{"formula": "gadolinium hexaboride", "sg": "Pm-3m", "case": "(100) surface, top layer half a plane of Gd, then B", "xc": "r2SCAN meta-GGA", "E_surf [J/m2]": 2.35}
{"formula": "mercury gold sulfide (HgAu2S2)", "sg": "C2/m", "xc": "r2SCAN+rVV10", "exfoliation energy normalised by in-plane area [meV Å⁻²]": 28.2, "E_exf [meV atom⁻¹]": 240, "monolayer ionization energy [eV]": 5.97}
{"formula": "Co2ScCP", "sg": "Cmcm", "case": "(001) surface, top layer half a plane of ScP, then Co", "xc": "r2SCAN meta-GGA", "isotropic surface stress f (tensile positive) [N/m]": 2.3}
{"formula": "SbO2F", "sg": "Cc", "case": "interstitial H", "xc": "DD-RSH-CAM", "remark": "further charges may be stable", "transition level ε(+1/0) measured from the VBM [eV]": 4.89, "transition level ε(+1/0) measured down from the CBM [eV]": 0.05}
{"formula": "Sc5Ge3S", "sg": "P6_3/mcm", "case": "(0001) surface, top layer Sc2S, then Sc3Ge3 and, on the other side, top layer Sc3Ge3, then Sc2S", "xc": "r2SCAN meta-GGA", "averaged surface energy E_surf [J/m2]": 1.33, "mean tensile surface stress τ (in-plane average) [N/m]": 0.5}
{"formula": "scandium magnesium oxide (Sc6Mg3O)", "sg": "R-3m", "case": "(10-11) surface, top layer half a plane of O, then ScMg2", "xc": "r2SCAN meta-GGA", "E_surf [J/m2]": 0.97}
{"formula": "phosphophyllite (Zn2Fe(PO4)2·4H2O)", "case": "(10-1) surface, top layer H, then half a plane of H and H, from the bulk band edges", "xc": "r2SCAN+U", "E_vac − E_VBM [eV]": 5.62}
{"formula": "niobium vanadium telluride (NbV2Te6)", "sg": "C2/m", "xc": "r2SCAN+rVV10", "theoretical monolayer bandgap Eg [eV]": 0.00}
{"formula": "CaC2", "sg": "I4/mmm", "case": "(310) surface, ending in half a plane of CaC2 over CaC2", "xc": "r2SCAN meta-GGA", "E_surf [J/m2]": 0.76}
{"formula": "terbium cobalt carbide (TbCoC2)", "sg": "Amm2", "case": "(100) surface, top layer half a plane of Tb, then CoC2", "xc": "r2SCAN meta-GGA", "E_surf [J/m2]": 1.96}
{"formula": "AgNO3", "sg": "R3c", "case": "(11-20) surface, ending in O over O and O", "xc": "r2SCAN meta-GGA", "E_surf [J/m2]": 0.33}
{"formula": "zinc-blende cadmium(II) telluride", "case": "complex of substitutional Ag on the Cd site and substitutional Na on the Cd site", "xc": "r2SCAN meta-GGA", "transition level ε(0/-2) measured from the VBM [eV]": 0.34}